r2SCAN+rVV10 run on cubic CoSi₂(110)/cubic TiPtGe(110) interface (remark: this method failed a lab check: work of separation) finished: work of separation per unit area = 3.34 J/m²
r2SCAN with hybrid band edges run on a-Ca₂Sc₂O₅/4H-SiC insulator-semiconductor interface (remark: a learned potential made the glass; this method failed a lab check: barrier for electrons) finished: electron barrier height = 0.270 eV
r2SCAN run on orthorhombic lanthanum indate finished: bulk modulus B0 = 159 GPa
r2SCAN+rVV10 run on P6/mmm BaAg5(0001) on P-3m1 Ti2O(0001) finished: work of separation per unit area = 2.95 J/m², shortest film–substrate distance = 2.83 Å, contact potential difference (CPD) = -0.621 eV
r2SCAN+rVV10 run on Im-3m Li(100) on P4/mmm MnGa(001) finished: work of separation per unit area = 2.38 J/m², shortest film–substrate distance = 2.66 Å, contact potential difference (CPD) = -1.75 eV
r2SCAN+rVV10 with HSE06 band edges run on hexagonal Mo₂GaC(0001)/monoclinic Bi₂In₄S₉(001) Schottky contact (remark: this method failed a lab check: a barrier's change between two metals on one substrate) finished: electron Schottky barrier = -0.0475 eV, hole Schottky barrier = 2.35 eV
r2SCAN+rVV10 with HSE06 band edges run on Fm-3m MgSe(100) on Pm-3m SrTiO3(100) finished: VBO (MgSe relative to SrTiO₃) = 2.44 eV, CBO (MgSe relative to SrTiO₃) = 1.64 eV
r2SCAN+rVV10 with HSE06 band edges run on Im-3m Ta(110) on P42/m PdS(110) (remark: this method failed a lab check: a barrier's change between two metals on one substrate) finished: electron Schottky barrier = -0.0958 eV, hole Schottky barrier = 0.977 eV
r2SCAN+rVV10 run on cubic ZrN(100)/cubic RbCl(100) interface finished: shortest film–substrate distance = 3.04 Å, interfacial dipole shift = 1.28 eV
r2SCAN+rVV10 with HSE06 band edges run on cubic Xe(110)/cubic CaSe(100) heterojunction, coincidence cell 2 finished: VBO (Xe relative to CaSe) = -3.17 eV, CBO (Xe relative to CaSe) = 0.956 eV
r2SCAN+rVV10 run on tetragonal Y₂Ge₂O₇(100)/cubic BeS(111)B interface, coincidence cell 2 finished: work of separation per unit area = 1.42 J/m², shortest film–substrate distance = 1.50 Å, interfacial dipole shift = -0.664 eV
r2SCAN run on brannerite-type ZnV2O6 in C2/m finished: modulus of rigidity (G) = 37 GPa, Young's modulus of elasticity = 93 GPa
r2SCAN+rVV10 run on F-43m ZnTe(100) on P63/mmc SrAgP(10-10) finished: work of separation per unit area = 1.28 J/m², shortest film–substrate distance = 2.32 Å, interfacial dipole shift = 1.54 eV
r2SCAN+rVV10 run on interface between Ni(111) and Zr-terminated SrZrO₃(010) (remark: this method failed a lab check: a work of adhesion's change between two substrates) finished: interface separation energy = 1.53 J/m², work of adhesion (limited to the metal's work of cohesion) = 1.53 J/m², wetting angle θ = 112 degrees
r2SCAN run on rock salt lanthanum monoxide in Fm-3m finished: magnetic moment per atom = 0.00 μB/atom
r2SCAN+rVV10 run on tetragonal ZrO₂(100)/pyrochlore Ca₂Nb₂O₇(110) interface finished: work of separation per unit area = 1.68 J/m², shortest film–substrate distance = 1.87 Å, interfacial dipole shift = -0.244 eV
r2SCAN+rVV10 run on Pbam Bi2Al4O9(001) on F-43m ZnS(110) finished: work of separation per unit area = 0.274 J/m², shortest film–substrate distance = 2.00 Å, interfacial dipole shift = -1.86 eV
r2SCAN+rVV10 run on tetragonal CdSnAs₂(100)/monoclinic Ga₂O₃(100) interface finished: work of separation per unit area = 0.247 J/m², shortest film–substrate distance = 2.74 Å, interfacial dipole shift = -0.635 eV
r2SCAN+rVV10 with HSE06 band edges run on cubic ZnGa₂O₄(111)/cubic MgAl₂O₄(111) heterojunction, coincidence cell 3 finished: VBO (ZnGa₂O₄ relative to MgAl₂O₄) = 0.426 eV, CBO (ZnGa₂O₄ relative to MgAl₂O₄) = -2.43 eV
r2SCAN+rVV10 run on cubic LaTe(100)/zircon-type YVO₄(110) interface finished: shortest film–substrate distance = 2.27 Å, interfacial dipole shift = -1.84 eV
r2SCAN+rVV10 run on Pnma MoO3(100) on P-43m Cu3VSe4(110) finished: work of separation per unit area = 0.536 J/m², shortest film–substrate distance = 1.84 Å, interfacial dipole shift = 1.84 eV
HSE06+SOC run on CdSe0.625Te0.375/MgSe on ZnTe(001) finished: CBO (MgSe relative to CdSe₀.₆₂₅Te₀.₃₇₅) = 1.05 eV, VBO (CdSe₀.₆₂₅Te₀.₃₇₅ relative to MgSe) = 1.27 eV, calculated Eg(CdSe₀.₆₂₅Te₀.₃₇₅) = 1.07 eV, calculated Eg(MgSe) = 3.39 eV
r2SCAN with HSE06 band edges run on Tl₃Pt/a-SiO₂ interface (remark: a learned potential made the glass; doubtful) finished: hole Schottky barrier = 5.50 eV
HSE06+SOC run on junction between Ga₀.₇₅Al₀.₂₅As and In₀.₄₃₇₅Al₀.₁₂₅Ga₀.₄₃₇₅P grown on GaAs(001) finished: CBO (In0.4375Al0.125Ga0.4375P relative to Ga0.75Al0.25As) = 0.110 eV, VBO (Ga0.75Al0.25As relative to In0.4375Al0.125Ga0.4375P) = 0.396 eV, calculated Eg(Al₀.₂₅Ga₀.₇₅As) = 1.62 eV, calculated Eg(In₀.₄₃₇₅Al₀.₁₂₅Ga₀.₄₃₇₅P) = 2.13 eV